DFT results

Formula; Space group; Theory; Result
Nd2NiGa12; P4/nbm; r2SCAN; "Nd 5d projected DOS at the Fermi level (states/eV per Nd atom) 0.33; Ni 3d projected DOS at the Fermi level (states/eV per Ni atom) 0.31; Ga 4s projected DOS at the Fermi level (states/eV per Ga atom) 0.050; Ga 4p projected DOS at the Fermi level (states/eV per Ga atom) 0.15"
triclinic CoCuP2O7; P1; r²SCAN+U shifted to the HSE06 gap; "index of refraction at 589 nm along a principal axis tilted 45° from a 1.70; index of refraction at 589 nm along a principal axis tilted 48° from a 1.84; refractive index n at 36° from [010] (λ = 589 nm) 1.88"
tetragonal GaRhTi2; P4/mmm; r2SCAN; "ε2^inter(0.5 eV) 86; ε2^inter(0.75 eV) 71; ε2^inter(1 eV) 48; ε2^inter(1.25 eV) 29; ε2^inter(1.5 eV) 21; ε2^inter(2 eV) 18"
hexagonal Cr2CuAgO4; P-6m2; HSE06; calculated direct band gap 2.81 eV
monoclinic NiTa2Se4S2; C2/m; r²SCAN+rVV10; "ε2^inter(3 eV) 9.0; ε2^inter(5 eV) 9.2"
tetragonal In3Ca; I4/mmm; r2SCAN; V/N 26.2 Å³/atom
triclinic Re2CuO8; P-1; r²SCAN+rVV10; "effective electron mass at 5° to the a direction 8.5 mₑ; me* at 17° from the ab-plane normal 33 mₑ"
rhombohedral Ni4Ti3Mg; R-3m; r2SCAN; magnetic moment 0.00 μB per atom
monoclinic Au4Pd2La3; C2/m; r2SCAN; "La 5d projected DOS at the Fermi level (states/eV per La atom) 1.03; La 4f projected DOS at the Fermi level (states/eV per La atom) 0.11; Pd 4d projected DOS at the Fermi level (states/eV per Pd atom) 0.15; Au 5d projected DOS at the Fermi level (states/eV per Au atom) 0.057"
orthorhombic Ni4Sc5Si6; Immm; r2SCAN; "reflectance (λ = 450 nm) 46 %; reflectance (λ = 550 nm) 51 %; reflectance (λ = 633 nm) 50 %; reflectance (λ = 650 nm) 49 %"
tetragonal Zn2Pd4TiHf; P4/mmm; r2SCAN; "ε2^inter(0.5 eV) 81; ε2^inter(0.75 eV) 57; ε2^inter(1 eV) 25; ε2^inter(1.25 eV) 13; ε2^inter(1.5 eV) 12; ε2^inter(2 eV) 12"
orthorhombic GaCa3Si3; Imm2; r2SCAN; "C11 144 GPa; C12 28.3 GPa; C13 29.0 GPa; C22 96.7 GPa; C23 24.3 GPa; C33 132 GPa"
monoclinic Ru2Ca2B2C; C2/m; r2SCAN; V/N 15.7 Å³/atom
tetragonal InTaNi2; P4/mmm; r2SCAN; "Ni 3d orbital occupancy per atom 8.8; mean energy of the filled nickel 3d states measured from the Fermi level -2.53 eV; Ta 5d orbital occupancy per atom 4.0; mean energy of the filled tantalum 5d states measured from the Fermi level -3.41 eV; In 5s orbital occupancy per atom 1.1; mean energy of the filled indium 5s states measured from the Fermi level -6.72 eV"
hexagonal AlTi5Sb3; P6_3/mcm; r2SCAN; "Ti 3d orbital occupancy per atom 3.1; mean energy of the filled titanium 3d states measured from the Fermi level -1.77 eV; Al 3p orbital occupancy per atom 2.3; mean energy of the filled aluminum 3p states measured from the Fermi level -3.35 eV; Sb 5s orbital occupancy per atom 1.5; mean energy of the filled antimony 5s states measured from the Fermi level -10.56 eV"
tetragonal ZnCu2CaBa2O6; P4/mmm; r²SCAN+U; calculated direct band gap 1.73 eV
tetragonal CuCs5O2Se; P4/mmm; r²SCAN+rVV10; V/N 35.2 Å³/atom
rhombohedral In3MnNa3Cl8; R-3m; HSE06; calculated direct band gap 3.08 eV
triclinic MoMgLa2O6; P-1; r²SCAN+U; "dE_g/dP -2.1 meV/GPa; calculated derivative of the band gap with respect to ln V 0.32 eV; calculated dE_g^dir/d ln V 0.18 eV; d ln μ/d ln V of the magnetic moment μ 0.23; bulk modulus B 149 GPa"
KAgSO4; P63; r2SCAN; "in-plane (ab) electron effective mass 0.56 mₑ; conduction-band effective mass along c 0.75 mₑ"
trigonal ZnCuYP2; P3m1; r2SCAN; "shear modulus 53.7 GPa; modulus of elasticity 136 GPa; Poisson ratio (ν) 0.27; crystal density 5.25 g/cm^3; bulk modulus B 98.6 GPa; universal anisotropy factor AU 0.77"
monoclinic Tl3HSe2O8; C2/m; r²SCAN shifted to the HSE06 gap; "zero-frequency electronic refractive index 1.91; ε_inf 3.66; index of refraction n for 589 nm light 1.96; birefringence Δn at long wavelengths 0.063; Δn at 589 nm 0.067; Abbe coefficient 29"
monoclinic PuRbCsO3; C2/c; r2SCAN; hole effective mass mh* at 2° from [001] 8.6 mₑ
tetragonal Cd2AuPtLa; I4mm; r2SCAN; "closest Pt–Au contact distance 2.70 Å; closest Pt–Cd contact distance 2.84 Å; closest La–Pt contact distance 3.16 Å"
triclinic LiAlPO5H; P-1; HSE06; "calculated direct band gap 7.97 eV; calculated band gap including spin-orbit coupling 7.94 eV"
YPtCrO6; P-31c; r2SCAN; "absolute value of the spin moment μS at the Cr site (SOC included) 1.43 μ_B; net μ_spin (SOC) 1.07 μB per formula unit"
tetragonal Ta2SiH; I4/mcm; r2SCAN; "unscreened plasma energy of the conduction electrons 4.61 eV; smallest eigenvalue of the unscreened plasma frequency tensor 4.16 eV; lowest plasmon energy 21.59 eV; solar absorptivity of the opaque material 45 %; T_vis of a 10 nm film 22 %; spectral width of the indefinite-permittivity range 0.00 eV"
TaNbV4; F-43m; r2SCAN; calculated E_gap 0.00 eV
hexagonal Fe8ZrYB2; P6/mmm; r2SCAN; "ε2^inter(0.5 eV) 56; ε2^inter(0.75 eV) 52; ε2^inter(1 eV) 40; ε2^inter(1.25 eV) 36; ε2^inter(1.5 eV) 28; ε2^inter(2 eV) 25"
tetragonal In2Co3Ta; P4/mmm; r2SCAN; "Ta 5d orbital occupancy per atom 4.0; mean energy of the filled tantalum 5d states measured from the Fermi level -3.29 eV; Co 3d orbital occupancy per atom 7.9; mean energy of the filled cobalt 3d states measured from the Fermi level -2.17 eV; In 5s orbital occupancy per atom 1.1; mean energy of the filled indium 5s states measured from the Fermi level -6.70 eV"
tetragonal Al5NiMn4; P4/mmm; r2SCAN; "Mn 3d projected DOS at the Fermi level (states/eV per Mn atom) 0.51; Ni 3d projected DOS at the Fermi level (states/eV per Ni atom) 0.43; Al 3p projected DOS at the Fermi level (states/eV per Al atom) 0.20"
monoclinic C16H20N2O; C2; r²SCAN+rVV10; "mean net atomic charge of C from Bader analysis 0.14 e; mean net atomic charge of H from Bader analysis 0.08 e; mean net atomic charge of O from Bader analysis -1.28 e; mean net atomic charge of N from Bader analysis -1.32 e"